Calculated properties

When the sulfur-tungsten pair (S_O–W_Hf) in monoclinic hafnium oxide in P2₁/c (charge -1, spin 3/2, on the O site with 3 Hf at a mean 2.08 Å, about C1 symmetry, nucleus: Hf with 6 O at 2.09 to 2.21 Å and 1 S at 2.40 Å, 4.39 Å from the atom with the most spin) is calculated with PBEsol on HSE06 geometries, the Voronoi spin population of the atom is 0.032 electrons.
When the scandium-silicon pair (Sc_Si–Si_C) in 4H-silicon carbide (4H polytype, charge 0, spin 1/2, on the quasi-cubic site of C and the quasi-cubic site of Si, about C3v symmetry, nucleus: Sc with 4 C at 2.07 to 2.28 Å and 4 Si at 2.53 to 2.63 Å, part of the defect, 2.53 Å from the atom with the most spin) is calculated with DFT-HSE06, the Voronoi spin population of the atom is 0.169 electrons, the local s-channel spin population (PAW-sphere projection) is 0.004 electrons, the p-projected spin magnetization within the atom's PAW sphere is 0.026 electrons and the atomic d spin population ρ_d (PAW sphere) is 0.128 electrons.